Formula  Case  Theory  Remark  Magnitude of the electrostatic potential step across a lone WSSe layer on this lattice [V]  Change in the vacuum-to-vacuum electric potential difference, top minus bottom [mV]  out-of-plane 2D switchable polarisation (magnitude of ΔPz/2) [pC/m]  Interlayer binding energy (in AbA BcB stacking) [meV/Å²]  Sliding barrier (out of AbA BcB stacking) [meV per unit cell]  Sliding barrier per area (out of AbA BcB stacking) [meV/Å²]
bilayer of WSSe (S-W-Se from the bottom) sliding from AbA BcB to AbA CaC stacking  stacking listed bottom to top, anions in uppercase  r²SCAN+rVV10  not checked against measurements  0.716  102.7  0.455  21.80  16.80  1.851